transition-state theory on HSE06-D3(BJ)//r2SCAN+rVV10 predicts that the reaction Hf(NEtMe)4 → HfC12H32N4(H)* (in which the surface's O-H bond parts, with what it took from the surface in brackets; Hf(NEtMe)4 = tetrakis(ethylmethylamido)hafnium) at a full inhibitor layer of ethanol (bound by EtOH + OH* → C2H5O* + H2O; 5.9 per nm²), less one molecule per cell, on amorphous HfO2 with 6.7 OH per nm² (1.19 nm² cell, gas at 10 Pa) (remark: not checked against measurements; an unconfirmed saddle; crowded by its periodic images; one patch of a glass that a learned potential made; with estimated vibrations) has an Arrhenius activation energy of the reaction from the adsorbed state at 250 °C of 0.72 eV, a log10 of the rate constant from the adsorbed state in s⁻¹ at 250 °C of 5.0 and a base-10 logarithm of the per-site forward rate in s⁻¹ at 250 °C, assuming no reverse reaction of -2.1.

transition-state theory on rev-vdW-DF2//r2SCAN+rVV10 gives the reaction MoCl5 → MoCl4* + Cl* at a full inhibitor layer of (dimethylamino)trimethylsilane (bound by SiMe3(NMe2) → SiC5H14N* + ½ H2; 2.2 per nm²) on bare Ru(10-10) (0.92 nm² cell, gas at 10 Pa) (remark: not checked against measurements; its electronic state is in doubt; r2SCAN+rVV10's magnetism here may be an artefact; with estimated vibrations) an Arrhenius activation energy of the reaction from the adsorbed state at 400 °C of 0.46 eV, a log10 of the rate constant from the adsorbed state in s⁻¹ at 400 °C of 9.8, a log10 of the reverse rate constant in s⁻¹ at 400 °C of 12.7 and a base-10 logarithm of the per-site forward rate in s⁻¹ at 400 °C, assuming no reverse reaction of 4.1.

transition-state theory on rev-vdW-DF2//r2SCAN+rVV10 gives the reaction O-H* + Al(iBu)3 → O-Al(iBu)2* + isobutane (Al(iBu)3 = triisobutylaluminium) at a full inhibitor layer of (dimethylamino)trimethylsilane (bound by SiMe3(NMe2) + H* → SiC3H9* + C2H7N; 2.8 per nm²) on amorphous SiO2 with 4.1×10¹⁴ OH/cm² (supercell area 1.45 nm², p_gas = 10 Pa) (remark: not checked against measurements; one patch of a glass that a learned potential made; the slab has a lower form; with estimated vibrations) an Arrhenius activation energy of the reaction from the adsorbed state at 250 °C of 1.78 eV, a log10 of the rate constant from the adsorbed state in s⁻¹ at 250 °C of -5.5, a log10 of the reverse rate constant in s⁻¹ at 250 °C of -15.0, an Ea,des of the gaseous product at 250 °C (Arrhenius) of 0.30 eV, a log10 k in s⁻¹ for the product desorption step at 250 °C of 12.3 and a log10 of the reactive sticking probability at 250 °C of -19.7.

transition-state theory on rev-vdW-DF2//r2SCAN+rVV10 predicts that the reaction Ru(tmm)(CO)3 → Ru(tmm)(CO)2* + CO* (Ru(tmm)(CO)3 = tricarbonyl(trimethylenemethane)ruthenium) at a full inhibitor layer of 1-hexyne (bound by BuCCH → C6H9* + ½ H2; 5.6 per nm²), less one molecule per cell, on TiN (100), bare (supercell area 1.78 nm², p_gas = 10 Pa) (remark: not checked against measurements; from a constrained structure, not a true saddle; the top may be a constrained point on the way into the layer; with estimated vibrations) has an Arrhenius activation energy of the reaction from the adsorbed state at 250 °C of 0.83 eV, a log10 of the rate constant from the adsorbed state in s⁻¹ at 250 °C of 4.0, a log10 of the reverse rate constant in s⁻¹ at 250 °C of 10.0 and a base-10 logarithm of the per-site forward rate in s⁻¹ at 250 °C, assuming no reverse reaction of -5.9.

transition-state theory on optB88-vdW//r2SCAN+rVV10 predicts that the reaction N-H* + Hf(NMe2)4 → N-Hf(NMe2)3* + HNMe2 (Hf(NMe2)4 = tetrakis(dimethylamido)hafnium) at a full inhibitor layer of phenol (bound by phenol → C6H5O* + H*; 1.7 per nm²), less one molecule per cell, on NH2/NH-terminated amorphous Si3N4 (4.3 NH2/nm², 4.3 NH/nm²) (supercell area 1.16 nm², p_gas = 10 Pa) (remark: not checked against measurements; its edge-sharing tetrahedra may be unusually reactive; one patch of a glass that a learned potential made; the slab has a lower form; with estimated vibrations) has an Arrhenius activation energy of the reaction from the adsorbed state at 250 °C of 0.40 eV, a log10 of the rate constant from the adsorbed state in s⁻¹ at 250 °C of 9.3, a log10 of the reverse rate constant in s⁻¹ at 250 °C of 9.3 and a log10 of the reactive sticking probability at 250 °C of -1.1.

transition-state theory on optB88-vdW//r2SCAN+rVV10 predicts that the reaction Hf(NMe2)4 → C8H23HfN4* + H* (by C-H scission; Hf(NMe2)4 = tetrakis(dimethylamido)hafnium) at a full inhibitor layer of (dimethylamino)dimethyl(octyl)silane (bound by SiMe2(nOct)(NMe2) → SiC11H26N* + CH3*; 1.3 per nm²) on clean W(110) (supercell area 1.48 nm², p_gas = 10 Pa) (remark: not checked against measurements; its electronic state is in doubt; with estimated vibrations) has an Arrhenius activation energy of the reaction from the adsorbed state at 250 °C of 0.95 eV, a log10 of the rate constant from the adsorbed state in s⁻¹ at 250 °C of -0.6 and a log10 of the reverse rate constant in s⁻¹ at 250 °C of 6.8.

transition-state theory on rev-vdW-DF2//r2SCAN+rVV10 predicts that the reaction [C3H4F3S]* + HfCl4 → Cl* + [C3H4F3S]HfCl3 at a full inhibitor layer of CF3C2H4SH (bound by CF3C2H4SH → C3H4SF3* + ½ H2; 6.1 per nm²) on bare Cu(111) (1.48 nm² cell, gas at 10 Pa) (remark: not checked against measurements; a higher saddle may lie on the way; a surface atom is drawn up, over an unknown barrier; an inhibitor lifts off the surface, over an unknown barrier; from a constrained structure, not a true saddle; the products lie above the transition state; with estimated vibrations) has an Arrhenius activation energy of the reaction from the adsorbed state at 250 °C of 2.35 eV, a log10 of the rate constant from the adsorbed state in s⁻¹ at 250 °C of -9.9 and a log10 of the reactive sticking probability at 250 °C of -24.6.